Simulation summary

1. substitutional Zr on a top-layer N site of the TiN(100) surface, Zr moves off-site on relaxation: rev-vdW-DF2 (remark: metastable, as the impurity lies lower away from the site) height h of Zr above the top atoms of the bare surface 1.52 Å, Zr off-centering distance 1.52 Å, Zr–Ti NN distance 2.78 Å, Zr–N NN distance 3.38 Å, QTAIM charge of Zr -0.15 e, largest atomic displacement in the host lattice 0.14 Å